First-principles data

1. PdNiAu$_{2}$Sn$_{4}$ intermetallic (P2/m), Al incorporated on the Sn sublattice (6-fold site), 1 out of 16: DFT-PBEsol electronic DOS in a window of about ±0.4 eV centered on the Fermi energy 0.416 states/eV per atom